First-principles data

Formula; Symmetry; measured; Method; Remark; Result
HgCu2SiTe4; Ama2; -; LDA; -; "polycrystalline shear modulus in the Voigt-Reuss-Hill approximation 23.32 GPa; VRH Young's modulus 61.85 GPa; ω_max(Γ) of the simulation cell 346.9 1/cm; ΔE vs. I-42m order 26.63 meV atom⁻¹; Poisson's ratio ν_H in the Hill approximation 0.326; longitudinal wave speed c_L in a polycrystal 3.692 km/s"
MgHg2SeTe2; Imm2; -; PET-OMat-S (machine-learned potential); -; "polycrystalline shear modulus in the Voigt-Reuss-Hill approximation 13.50 GPa; VRH Young's modulus 36.01 GPa"
Sc6AlN7; C2/m; -; SevenNet-0 (machine-learned potential); -; "polycrystalline shear modulus in the Voigt-Reuss-Hill approximation 106.6 GPa; VRH Young's modulus 270.6 GPa"
GaInPtLi; F-43m; -; PET-OMAD-S (machine-learned potential); -; "polycrystalline shear modulus in the Voigt-Reuss-Hill approximation 18.48 GPa; VRH Young's modulus 52.31 GPa; C11 108.3 GPa; C12 99.60 GPa; C44 42.89 GPa; Poisson's ratio ν_H in the Hill approximation 0.415"
In2AsSb; P-4m2; -; vdW-DF-cx; doubtful; "polycrystalline shear modulus in the Voigt-Reuss-Hill approximation 20.43 GPa; VRH Young's modulus 53.50 GPa; C11 76.56 GPa; C12 26.77 GPa; C13 37.07 GPa; C33 66.38 GPa"
Nb2Se5; Pbam; -; MACE-MPA-0 (machine-learned potential); -; "polycrystalline shear modulus in the Voigt-Reuss-Hill approximation 6.74 GPa; VRH Young's modulus 15.44 GPa; Poisson's ratio ν_H in the Hill approximation 0.145; longitudinal wave speed c_L in a polycrystal 1.873 km/s; transverse wave speed c_T in a polycrystalline solid 1.207 km/s; Θ_D (elastic) 127.3 K"
WSiC2; P63mc; -; SevenNet-0 (machine-learned potential); -; "polycrystalline shear modulus in the Voigt-Reuss-Hill approximation 54.05 GPa; VRH Young's modulus 150.4 GPa; C11 314.6 GPa; C12 174.8 GPa; C13 186.6 GPa; C33 358.2 GPa"
yttria; P-4m2; Y2O3 (Ia-3): shear modulus 67 GPa, Young's modulus 170 GPa (ceramic); PBEsol; -; "polycrystalline shear modulus in the Voigt-Reuss-Hill approximation 47.58 GPa; VRH Young's modulus 125.7 GPa; C11 196.8 GPa; C12 109.5 GPa; C13 57.80 GPa"
AlSc2N3; Immm; -; MACE-MPA-0 (machine-learned potential); -; "polycrystalline shear modulus in the Voigt-Reuss-Hill approximation 143.4 GPa; VRH Young's modulus 353.0 GPa"
ordered In0.2Al0.8Sb; R3m; -; MACE-MPA-0 (machine-learned potential); -; "polycrystalline shear modulus in the Voigt-Reuss-Hill approximation 22.80 GPa; VRH Young's modulus 59.20 GPa; C11 83.77 GPa; C12 33.24 GPa; C13 28.80 GPa; C33 91.44 GPa"
Ni2PtFe; P3m1; -; MACE-MPA-0 (machine-learned potential); -; "polycrystalline shear modulus in the Voigt-Reuss-Hill approximation 72.40 GPa; VRH Young's modulus 193.2 GPa; C11 310.3 GPa; C12 166.2 GPa; C13 118.7 GPa; C33 324.8 GPa"
MoHfSi; Ima2; -; PET-OMAD-S (machine-learned potential); -; "polycrystalline shear modulus in the Voigt-Reuss-Hill approximation 88.27 GPa; VRH Young's modulus 225.8 GPa; Poisson's ratio ν_H in the Hill approximation 0.279; longitudinal wave speed c_L in a polycrystal 5.255 km/s; transverse wave speed c_T in a polycrystalline solid 2.910 km/s; Θ_D (elastic) 382.5 K"